r²SCAN+D3(BJ) gives MgLaSn (space group P6_3/mmc) an average DOS within approximately ±0.4 eV of the Fermi level of 0.500 states/eV per atom.
PBEsol predicts that the Si_{C} defect (next to 6 V) in Ta2Nb2V3C7 (space group R-3m) (doped with 4.76% silicon) has an average DOS within approximately ±0.4 eV of the Fermi level of 0.480 states/eV per atom.